Calculated properties

Within WC, hexagonal Hf2Sn in #194 is found to have a volume of 21.0 Å^3/atom.
tetragonal In2S2Se in #109 was studied in PET-OMat-S (machine-learned potential), where its volume equals 32.5 Å^3/atom.